| Compound | Space group | Theory | Result |
|---|---|---|---|
| Cs₂LiCdBr₅ | Cmc2₁ | r2SCAN+rVV10 | electrons per atom (filled shells, Cs 5p) 6.0; band centre from the valence band top (filled shells, Cs 5p) -6.44 eV; electrons per atom (filled shells, Cd 4d) 10; band centre from the valence band top (filled shells, Cd 4d) -7.10 eV; electrons per atom (filled shells, Br 4p) 5.7; band centre from the valence band top (filled shells, Br 4p) -1.04 eV |
| MoFeNiRh | I4̄m2 | r2SCAN | electrons per atom (filled shells, Mo 4d) 5.3; band centre from the Fermi level (filled shells, Mo 4d) -3.17 eV; electrons per atom (filled shells, Fe 3d) 6.6; band centre from the Fermi level (filled shells, Fe 3d) -3.11 eV; electrons per atom (filled shells, Ni 3d) 8.8; band centre from the Fermi level (filled shells, Ni 3d) -2.26 eV |
| LaZn2GaGe | P4/nmm | r2SCAN | electrons per atom (filled shells, La 5d) 2.4; band centre from the Fermi level (filled shells, La 5d) -2.92 eV; electrons per atom (filled shells, La 4f) 0.2; band centre from the Fermi level (filled shells, La 4f) -1.81 eV; electrons per atom (filled shells, Zn 3d) 9.9; band centre from the Fermi level (filled shells, Zn 3d) -8.03 eV |
| FeRh₆Al | C2/m | r2SCAN | electrons per atom (filled shells, Fe 3d) 6.4; band centre from the Fermi level (filled shells, Fe 3d) -3.68 eV; electrons per atom (filled shells, Rh 4d) 8.3; band centre from the Fermi level (filled shells, Rh 4d) -3.03 eV; electrons per atom (filled shells, Al 3p) 2.1; band centre from the Fermi level (filled shells, Al 3p) -4.09 eV |
| Ta3InB2 | P63/mmc | r2SCAN | electrons per atom (filled shells, B 2p) 2.6; band centre from the Fermi level (filled shells, B 2p) -3.27 eV |
| C₁₉H₁₃ClN₂ | P1̄ | r2SCAN+rVV10 | electrons per atom (filled shells, Cl 3p) 5.1; band centre from the valence band top (filled shells, Cl 3p) -3.65 eV |
| C₁₈H₃₄MgN₄O₁₄ | P1̄ | r2SCAN+rVV10 | electrons per atom (filled shells, O 2p) 4.9; band centre from the valence band top (filled shells, O 2p) -3.81 eV |
| Rb₂AgMgCl₅ | Cmc2₁ | r2SCAN+rVV10 | electrons per atom (filled shells, Rb 4p) 6.0; band centre from the valence band top (filled shells, Rb 4p) -9.57 eV; electrons per atom (filled shells, Ag 4d) 9.9; band centre from the valence band top (filled shells, Ag 4d) -1.90 eV; electrons per atom (filled shells, Cl 3p) 5.7; band centre from the valence band top (filled shells, Cl 3p) -2.48 eV |
| NdCrO4 | I41/amd | r2SCAN+U | electrons per atom (filled shells, Nd 5d) 1.1; band centre from the valence band top (filled shells, Nd 5d) -4.65 eV; electrons per atom (filled shells, Cr 3d) 3.9; band centre from the valence band top (filled shells, Cr 3d) -5.08 eV; electrons per atom (filled shells, O 2p) 4.8; band centre from the valence band top (filled shells, O 2p) -4.06 eV |
| CoTe₆O₁₃ | P1̄ | r2SCAN+U | electrons per atom (filled shells, Co 3d) 7.2; band centre from the valence band top (filled shells, Co 3d) -2.38 eV; electrons per atom (filled shells, Te 5s) 1.4; band centre from the valence band top (filled shells, Te 5s) -8.49 eV; electrons per atom (filled shells, Te 5p) 1.9; band centre from the valence band top (filled shells, Te 5p) -4.69 eV |
| BaZnSn₂ | Cmcm | r2SCAN | electrons per atom (filled shells, Ba 5p) 6.0; band centre from the Fermi level (filled shells, Ba 5p) -14.00 eV; electrons per atom (filled shells, Zn 3d) 10; band centre from the Fermi level (filled shells, Zn 3d) -7.77 eV; electrons per atom (filled shells, Sn 5s) 1.6; band centre from the Fermi level (filled shells, Sn 5s) -7.42 eV |
| B19 ZrPd | - | r2SCAN | electrons per atom (filled shells, Zr 4d) 3.0; band centre from the Fermi level (filled shells, Zr 4d) -2.18 eV; electrons per atom (filled shells, Pd 4d) 9.2; band centre from the Fermi level (filled shells, Pd 4d) -3.76 eV |
| Ba3ZrIr2O9 | P63/mmc | r2SCAN | electrons per atom (filled shells, Ba 5p) 5.9; band centre from the Fermi level (filled shells, Ba 5p) -12.20 eV; electrons per atom (filled shells, Zr 4d) 1.9; band centre from the Fermi level (filled shells, Zr 4d) -4.58 eV; electrons per atom (filled shells, Ir 5d) 6.6; band centre from the Fermi level (filled shells, Ir 5d) -4.09 eV |
| Ag5Ga3 | P-4m2 | r2SCAN | electrons per atom (filled shells, Ag 4d) 9.8; band centre from the Fermi level (filled shells, Ag 4d) -5.35 eV; electrons per atom (filled shells, Ga 4s) 1.4; band centre from the Fermi level (filled shells, Ga 4s) -6.31 eV; electrons per atom (filled shells, Ga 4p) 2.4; band centre from the Fermi level (filled shells, Ga 4p) -3.81 eV |
| Y₅Zr₃Ni₁₆As₁₂ | P6̄2m | r2SCAN | electrons per atom (filled shells, As 4s) 1.5; band centre from the Fermi level (filled shells, As 4s) -12.42 eV; electrons per atom (filled shells, As 4p) 3.9; band centre from the Fermi level (filled shells, As 4p) -4.70 eV |
| CoC₄N₂H₄Cl₂ | Cmmm | r2SCAN+rVV10 | electrons per atom (filled shells, Co 3d) 7.3; band centre from the valence band top (filled shells, Co 3d) -2.00 eV; electrons per atom (filled shells, C 2p) 2.4; band centre from the valence band top (filled shells, C 2p) -5.68 eV; electrons per atom (filled shells, N 2p) 3.2; band centre from the valence band top (filled shells, N 2p) -5.17 eV |
| Rb₂VCl₅F | I4mm | r2SCAN+U+rVV10 | electrons per atom (filled shells, F 2p) 5.5; band centre from the valence band top (filled shells, F 2p) -4.45 eV |
| Sr₂RhAu₃In₄ | P4̄m2 | r2SCAN | electrons per atom (filled shells, Rh 4d) 8.6; band centre from the Fermi level (filled shells, Rh 4d) -1.82 eV; electrons per atom (filled shells, Au 5d) 9.6; band centre from the Fermi level (filled shells, Au 5d) -4.90 eV; electrons per atom (filled shells, In 5s) 1.4; band centre from the Fermi level (filled shells, In 5s) -5.67 eV |
| NaSrInBr₆ | P3̄1c | r2SCAN+rVV10 | electrons per atom (filled shells, In 5s) 0.9; band centre from the valence band top (filled shells, In 5s) -5.54 eV; electrons per atom (filled shells, In 5p) 1.5; electrons per atom (filled shells, Br 4p) 5.5; band centre from the valence band top (filled shells, Br 4p) -1.23 eV |
| Mn₂Sb₃Te | Pm | r2SCAN | electrons per atom (filled shells, Te 5s) 1.8; band centre from the Fermi level (filled shells, Te 5s) -11.79 eV; electrons per atom (filled shells, Te 5p) 4.5; band centre from the Fermi level (filled shells, Te 5p) -3.38 eV |
| WNi6Cu | P4/mmm | r2SCAN | electrons per atom (filled shells, W 5d) 5.0; band centre from the Fermi level (filled shells, W 5d) -3.91 eV; electrons per atom (filled shells, Ni 3d) 8.8; band centre from the Fermi level (filled shells, Ni 3d) -2.08 eV; electrons per atom (filled shells, Cu 3d) 9.8; band centre from the Fermi level (filled shells, Cu 3d) -2.71 eV |
| YMg₆Zr | P6̄m2 | r2SCAN | electrons per atom (filled shells, Y 4d) 3.0; band centre from the Fermi level (filled shells, Y 4d) -1.16 eV; electrons per atom (filled shells, Zr 4d) 3.9; band centre from the Fermi level (filled shells, Zr 4d) -0.99 eV |
| Mo₄GaSiC₂ | P6̄m2 | r2SCAN | electrons per atom (filled shells, Si 3p) 2.7; band centre from the Fermi level (filled shells, Si 3p) -4.15 eV; electrons per atom (filled shells, C 2p) 3.1; band centre from the Fermi level (filled shells, C 2p) -5.79 eV |
| ordered Pd₃Sn₀.₇₅Ge₀.₂₅ | P4/mmm | r2SCAN | electrons per atom (filled shells, Ge 4s) 1.5; band centre from the Fermi level (filled shells, Ge 4s) -8.37 eV; electrons per atom (filled shells, Ge 4p) 2.5; band centre from the Fermi level (filled shells, Ge 4p) -4.27 eV |